A neutral cobalt vacancy defect in cubic Laves phase ZrCo2 (Co-rich case, periodic cell with 24 atoms) was studied in WC (remark: doubtful: it includes the strain energy of another functional's geometry), where its defect formation energy equals 2.54 eV. Neutral tantalum on the hafnium site in HfTaB4 in No. 191 (54-site supercell, all Δμ = 0 relative to the elemental phases) was studied in PBEsol, where its defect formation energy equals 1.23 eV. Within PBEsol, a neutral nitrogen vacancy defect (site 2 of 3) in Hf4Zr2C3N3 in No. 25 (24-site supercell, all Δμ = 0 relative to the elemental phases) is found to have a defect formation energy of 3.36 eV. Within r2SCAN, a neutral germanium vacancy defect in PtGeTe in No. 198 (24-site supercell, all Δμ = 0 relative to the elemental phases) is found to have a defect formation energy of 2.38 eV. Within r2SCAN, a neutral copper vacancy defect in Sr3Cu2Sn7 in No. 10 (24-site supercell, all Δμ = 0 relative to the elemental phases) is found to have a defect formation energy of 0.34 eV. A neutral Sn vacancy in Sr5Ga2Sn in Fmmm (32-atom cell, from the pure elements) was studied in PBEsol, where its defect formation energy equals 2.35 eV. Within r2SCAN, neutral iridium on the germanium site in Ti2Mn2Ir2AlGe in No. 115 (32-site supercell, all Δμ = 0 relative to the elemental phases) is found to have a defect formation energy of 0.51 eV. Within PET-OMat-S (machine-learned potential), a neutral S vacancy (site 8 of 8) in MgZn3S4 in P3m1 (48-atom cell, from the pure elements) (remark: doubtful) is found to have a defect formation energy of 3.57 eV. Within LDA, a neutral nickel vacancy defect (next to 12 Al) in Ni3Al8 in No. 12 (Al-rich case, periodic cell with 33 atoms) (remark: doubtful: it includes the strain energy of another functional's geometry) is found to have a defect formation energy of 0.42 eV. Within PBEsol, a neutral fluorine vacancy defect (site 2 of 6) in CsSnGaF6 in No. 1 (27-site supercell, all Δμ = 0 relative to the elemental phases) is found to have a defect formation energy of 5.07 eV. A neutral N vacancy in HfTi3N in Pmn21 (30-atom cell, from the pure elements) was studied in r2SCAN, where its defect formation energy equals 4.50 eV. A neutral Te vacancy (site 4 of 4) in In5GaTe4Se2 in P3m1 (36-atom cell, from the pure elements) was studied in SOGGA (remark: doubtful: it includes the strain energy of another functional's geometry), where its defect formation energy equals 1.50 eV.